Simulation summary

1. an isolated pair of neutral Si and Cr atoms, lowest electronic state found, the interaction energy over the bare nuclei's repulsion: scalar-relativistic r2SCAN (remark: not checked against measurements) interatomic screening function at 1.6 Å separation 0.000965, interatomic screening function at 1.8 Å separation 9.42e-06, interatomic screening function at 2 Å separation -0.000482
2. wurtzite GaN with Li on 4.17% of the cation sites and Hf on 8.33% of the cation sites, stress-free, one quasi-random Ga42Hf4Li2N48 cell: r2SCAN (remark: not checked against measurements) k_t² 2.6 %
3. Cl/Si(100)-(2×1) (two Cl per dimer, one on each atom), one impact of a neutral 35 eV Ar atom, incident along the normal, aimed at a point 0.1 Å from the highest Si atom, on a line that passes 0.75 Å from Cl 1.9 Å above the top and 0.10 Å from Si at the top, slab at 0 K, at the moment of the greatest force on the projectile: r2SCAN molecular dynamics (remark: one trajectory, not a mean) total force on the impinging particle 35.8 eV/Å, internuclear distance between the projectile and the closest Cl atom 1.58 Å, instantaneous penetration depth of the projectile from the topmost host atom (negative above it) -3.07 Å, projectile kinetic energy E$_k$ 16.19 eV
4. a shorted capacitor of wurtzite GaN (0001) between Zr(0001) electrodes, 8 cation planes thick, hcp Zr strained to fit the film, single domain: r2SCAN+rVV10 (remark: this method missed its lab check; an electrode reconstructed; an interface reacted; includes any change in the interface's bonding) change in electron Schottky barrier height on polarization reversal (P away from minus toward the electrode) -1.32 eV, n-type SBH difference between polarization states (away from minus toward the electrode, scaled to large film thickness) -1.25 eV, effective charge-screening length l$_{eff}$ -0.041 Å
5. missing oxygen atom in amorphous In-Ga oxide with an In-to-Ga atomic ratio of 1:5, simulation cell of 180 atoms, sample ID 3: DD-PBE0 + transition-state theory with r2SCAN prefactors (remark: a learned potential made the glass; not checked against measurements; corrected for the glass's own relaxation) Arrhenius activation energy of the defect diffusivity (q = +2, 100–400 °C) 1.89 eV, Arrhenius pre-exponential of the diffusivity as log10(D$_0$ in cm²/s), q = +2, T = 100–400 °C -1.4
6. fluorite-type NiSi$_2$, substitutional Mo impurity at the Ni site: PBEsol (remark: not checked against measurements) relaxation volume ΔV$_{rel}$ 6.8 Å3, strain derivative of the formation energy under tensile biaxial strain in the (001) plane -39 meV/%, ∂E$_{form}$/∂ε for [100] uniaxial loading with free lateral relaxation, tensile strain positive -11 meV/%
7. NO adsorbed on Mo/Si-terminated tetragonal MoSi2(110): rev-vdW-DF2 (remark: this method missed its lab check; some starts fell apart, so it may be short-lived) adsorption energy E$_{ads}$ (negative = bound) -3.18 eV, formation energy referenced to gas-phase NH$_3$, H$_2$O and H$_2$ 1.03 eV
8. the gas-phase reaction MgCp(NEtMe) → MgCp + NEtMe: PBE0-D3(BJ) (remark: not checked against measurements) bond-breaking enthalpy at 298 K 269.4 kJ mol⁻¹, ΔrS(298 K, 1 bar) 159 J/(mol K)